First-principles data

According to r2SCAN+rVV10, rock salt GaN with Mg on 12.5% of the cation sites and Ge on 12.5% of the cation sites (stress-free, one quasi-random Ga36Mg6Ge6N48 cell) has a N effective coordination number of 5.9 and a mean bond distance of N to its bonded neighbours of 2.101 Å. According to r2SCAN+rVV10, layered hexagonal (held flat) AlN with Mg on 8.33% of the cation sites and Zr on 8.33% of the cation sites (clamped to the wurtzite phase's (0001) plane at 0% biaxial strain, one quasi-random Al40Mg4Zr4N48 cell) has a N effective coordination number of 3.5 and a mean bond distance of N to its bonded neighbours of 1.856 Å.